DFT results

When the gas-phase dissociative electron attachment e⁻ + CF3CH2OCF2CHF2 → CHF2CFOCH2CF3 + F⁻ (parent molecule: 1,1,2,2-tetrafluoroethyl 2,2,2-trifluoroethyl ether) is calculated with ωB97M-V//ωB97X-D3(BJ) (remark: not checked against measurements), the thermochemical threshold energy at 0 K is 1.93 eV.
We ran r²SCAN+rVV10 on rescaled rev-vdW-DF2 geometries on a single B-for-Nb substitution 0.7 Å under the terminating Si plane of NbSi$_2$(10$\bar{1}$2) (B displaced from the lattice site after relaxation) (remark: the same calculation in rev-vdW-DF2 missed its lab check on pure metals; metastable, as the impurity lies over 1 eV lower away from the site) and found that its substitution energy (B taken from gaseous BH3 minus 3/2 H2, Nb returned to solid Nb) is 2.40 eV.
We ran optB88-vdW//r²SCAN+rVV10 on tricarbonyl(trimethylenemethane)ruthenium adsorbed on a full inhibitor layer of benzotriazole (bound by benzotriazole → C6H5N3*; 1.9 per nm²) on bare ruthenium(0001) (1.57 nm² of surface per supercell) (remark: not checked against measurements) and found that its molecular adsorption energy (negative if bound) is -0.88 eV.
We ran rev-vdW-DF2 on a 6-atom Rh cluster on bare α-Al2O3(0001) (lowest form found, unreacted with the surface) (remark: the same calculation in r2SCAN+rVV10 missed its lab check; the flat form isn't level) and found that its binding energy per atom against isolated adatoms (positive if bound) is 1.76 eV, its energy to detach one atom as an isolated adatom is 2.24 eV, its energy per atom relative to the bulk metal is 2.05 eV, its binding energy per atom against free atoms (positive if bound) is 4.06 eV, its energy to split into adsorbed clusters of 4 and 2 atoms is 3.01 eV and its energy to split into adsorbed clusters of 3 and 3 atoms is 4.00 eV.
When the reaction N-H* + HfI4 → N-HfI3* + HI (first ligand exchange) on β-Si$_3$N$_4$(0001) with mixed NH$_2$ (6.0 per nm²) and NH (6.0 per nm²) termination (slab model with a 1.50 nm² lateral cell) is calculated with transition-state theory on r²SCAN+rVV10 (remark: this method missed its lab check on barriers; a lower path may exist; the products lie above the transition state), the log10 of the rate of crossing the barrier in s⁻¹ (from the gas at 1 Torr, per free site, 400 °C) is 3.5.
When a surface P atom (bonded to P and 2 In; level with the surface's top heavy atom; one of 4 alike) of InP(100)-(2×2), ending in P dimers with one H each is calculated with r²SCAN ΔSCF on r²SCAN+rVV10 geometries (remark: its lab check passed, but had no case like this), the core-level P 2p3/2 binding energy (from the vacuum level, calibrated to one measured line) is 133.42 eV, the core-level P 2p3/2 binding-energy shift (relative to the substrate's own line) is 0.25 eV, the initial-state part of the P 2p3/2 shift (relative to the substrate's own line) is 0.04 eV and the final-state (screening) part of the P 2p3/2 shift (relative to the substrate's own line) is 0.21 eV.
We ran r²SCAN+rVV10//rev-vdW-DF2 on the SiHCl/Co(0001) adsorption system (remark: the same calculation in rev-vdW-DF2 missed its lab check; some starts fell apart, so it may be short-lived) and found that its formation energy (against SiH4(g), HCl(g) and H2(g)) is -1.90 eV.
When the reaction O-H* + Zr(NMe2)4 → O-Zr(NMe2)3* + HNMe2 (Zr(NMe2)4 = tetrakis(dimethylamido)zirconium) at a full inhibitor layer of bis(dimethylamino)dimethylsilane (bound by SiMe2(NMe2)2 + H* → SiC4H12N* + C2H7N; 2.1 per nm²) on amorphous SiO$_2$ with 4.1×10¹⁴ OH/cm² (at a gas pressure of 10 Pa, in a 1.45 nm² simulation cell) is calculated with transition-state theory on rev-vdW-DF2//r²SCAN+rVV10 (remark: not checked against measurements; one patch of a glass that a learned potential made; the slab has a lower form; with estimated vibrations), the Arrhenius activation energy of the reaction from the adsorbed state (250 °C) is 0.68 eV, the log10 of the rate constant of the reaction from the adsorbed state in s⁻¹ (250 °C) is 3.5, the log10 of the reverse rate constant in s⁻¹ (250 °C) is 4.7 and the log10 of the reaction probability per collision (250 °C) is -10.4.
When indium gallium zinc oxide (P2/m, #10) (Ga and Zn ordered in rows, atom: In with 6 O at 2.15 to 2.21 Å) is calculated with r²SCAN ΔSCF (remark: such values missed their lab check), the core-level In 3d binding-energy shift (relative to the mean over In's sites in the perfect crystal) is 0.03 eV.
When vacancy-mediated P diffusion on the Si sublattice in nickel disilicide (Fm$\bar{3}$m, #225) (path: the lowest for long-range travel) is calculated with DFT-r2SCAN (remark: not checked against measurements), the migration barrier is 1.45 eV, the migration volume (positive if pressure raises the barrier) is 3.0 Å³, the slope of the migration barrier with tensile biaxial strain in the (001) plane (minimum over orientations) is -39 meV/%, the slope of the migration barrier with tensile biaxial strain in the (001) plane (maximum over orientations) is 14 meV/%, the slope of the migration barrier with tensile strain under uniaxial stress along [100] (minimum over orientations) is -25 meV/% and the slope of the migration barrier with tensile strain under uniaxial stress along [100] (maximum over orientations) is 7 meV/%.
We ran DFT-r2SCAN on an In atom (bonded to 6 O; 3.39 Å from the defect) at interstitial H (charge -1; as H on metal; nearest metals Zn at 1.6 Å, Zn at 1.7 Å, In at 2.9 Å, In at 3.1 Å and Zn at 3.3 Å) in amorphous indium gallium zinc oxide with an atomic ratio of In:Ga:Zn = 2:1:3 (remark: not checked against measurements; a learned potential made the glass; usually not the lowest form at this charge; without the cell's charged background, about 0.2 eV higher per unit of positive charge; with the core hole its sign may differ) and found that its initial-state In 1s binding-energy shift (relative to its element's mean in the defect-free film) is 0.26 eV and its initial-state In 1s binding-energy shift (relative to the same atom without the defect) is -0.09 eV.
When the gas-phase reaction Mo(CO)5 + SiH3OH → MoH(OSiH3)(CO)5 (second reactant: a molecular model of a lone silanol, in its smallest model; surface modeled: silica) is calculated with transition-state theory with Eckart tunneling on PBE0-D3(BJ)//ωB97X-D3(BJ) (remark: not checked against measurements), the log10 of the rate constant in cm³ molecule⁻¹ s⁻¹ (100 °C, high-pressure limit) is -26.4, the log10 of the rate constant in cm³ molecule⁻¹ s⁻¹ (200 °C, high-pressure limit) is -23.9, the log10 of the rate constant in cm³ molecule⁻¹ s⁻¹ (300 °C, high-pressure limit) is -22.2 and the log10 of the rate constant in cm³ molecule⁻¹ s⁻¹ (400 °C, high-pressure limit) is -21.0.